Compound & Symmetry & Functional & Polycrystalline longitudinal sound velocity [km/s] & Polycrystalline transverse sound velocity [km/s] & θ_D from the elastic constants C_ij [K] \\
\hline
NaIn2AlF6 & Fm-3m & PBEsol, from the elastic constants & 3.83 & 1.69 & 232 \\